rev-vdW-DF2 predicts that the reaction MoO₂Br₂* → MoOBr₂* + O* on Si-terminated tetragonal MoSi₂(112) precovered with 6.5 CH₃ per nm² (simulation cell of 1.24 nm² in the surface plane) (remark: the layer has a lower arrangement that the search missed; the saddle has no imaginary mode on a rigid slab; the surface itself rearranges; the layer rearranges into a higher form than its reference, and a lower one may exist; may include a further rebuilding of the surface) has a Mo-O distance in the transition state (breaking bond) of 2.89 Å, a net Bader charge on the adsorbate in the transition state of -3.44 e and a zero-point correction to the forward barrier of -0.02 eV.